Calculated properties

We ran DFT (r2SCAN) on the (110) facet of Pt8V [I4/mmm] and found that its work function φ is 5.44 eV. We ran DFT (r2SCAN) on Fe5Ge2 [R-3m] and found that its total magnetic moment per atom is 1.75 μ_B/atom. When Ca6ClF2N3 [P-3m1] is calculated with G0W0 with the Bethe-Salpeter equation (from r2SCAN), the calculated optical band gap (G0W0-BSE) is 3.23 eV, the lowest G₀W₀-BSE excitation energy at Q = 0 is 3.23 eV and the E_b (lowest singlet exciton, G0W0 QP levels) is 0.442 eV. When the (010) facet of CrB-type BTa (alternate slab termination) is calculated with DFT (r2SCAN), the work function φ is 4.23 eV. Experimentally, BTa (Cmcm) has a work function of 2.89 eV. We ran DFT (r2SCAN) on the (102) facet of SbScTe3 [Pnma] (remark: may be polar) and found that its E_surf is 0.16 J/m^2. We ran derived from r2SCAN and from the RPA on formation and cohesion (on r2SCAN's orbitals) on NiAs-type ScTe [P63/mmc] and found that its RPA correction to the DFT formation energy is 0.052 eV atom⁻¹. When Fe2GaTi [Fm-3m] is calculated with r2SCAN+DMFT at 600 K with a fixed double counting, the share of the density of states projected onto magnetic ions at the poorer gap edge in dynamical mean-field theory (0 if there is no gap or a wide band sets it) is 0.00 % and the mean persistent Fe moment (DMFT) is 0.45 μ_B. We ran DFT (r2SCAN) on the (011) facet of O4Ti2V [Fdd2] and found that its E_surf is 1.50 J/m^2. We ran r2SCAN+rVV10 on the (012) surface of SnGeSe2 [Pmc21] and found that its E_surf is 0.36 J/m^2. We ran DFT (r2SCAN) on CGeTiV [P6_3mc] (remark: the magnetic order is undecided) and found that its largest local moment is 0.39 μ_B, its saturation magnetisation μ_0M_s is 0.11 T, its absolute spin polarisation at the Fermi level is 1 % and its E(lowest non-FM order) − E(FM) is 2 meV per magnetic atom. When NiTiF6 [R-3] is calculated with r2SCAN+U+rVV10, the bulk modulus K is 34 GPa. We ran r2SCAN+rVV10 on Ga2GeO5 [P2_1/c] and found that its theoretical density is 4.99 g/cm³, its ΔE vs. competing phases is 37 meV/atom and its E_coh is 5.06 eV atom⁻¹. Measurements on Ga2GeO5 (Pnnm) find a density of 4.98 g/cm³. When B2SiV5 T2 phase is calculated with the RPA on formation and cohesion (on r2SCAN's orbitals), the ΔE_f^RPA is -0.69 eV atom⁻¹. We ran DFT (r2SCAN) on ZrFe4Ge2 [Pnnm] and found that its theoretical density is 7.66 g/cm³, its ΔE vs. competing phases is 42 meV/atom, its E_coh is 4.85 eV atom⁻¹ and its Fermi-level density of states is 0.43 per eV per atom. We ran diffusion Monte Carlo on cohesion (with LDA's fixed nodes, against r2SCAN) on BCLi [P6_3/mmc] and found that its change in cohesive energy on going from DFT to diffusion QMC is -0.08 eV atom⁻¹. When ikunolite (Bi4S3) is calculated with G₀W₀@HSE06 with spin-orbit coupling, the energy margin of the topological classification (G0W0) is 0.14 eV.